DFT results

Task: estimate the r²SCAN+rVV10 result for orthorhombic Cd3K2Te4 (Pnma).
Answer: volume 35 Å³ per atom